DFT results

LDA run on ordered Cd0.5Hg0.25Zn0.25Te0.25Se0.5S0.25 (Pm) (remark: doubtful: it includes the strain energy of another functional's geometry) finished: alloy formation enthalpy from the Pmm2 parent compounds Cd2HgZnSe3S and Cd2HgZnTe3S = 9.868 meV atom⁻¹